{"formula": "SrCaCo4Ga2B2", "sg": "C2, #5", "xc": "HSE06", "remark": "doubtful: it includes the strain energy of another functional's geometry", "formation energy referenced to the F222 phases of SrCaCo4Ga4 and SrCaCo4B4 [meV/atom]": 109.3}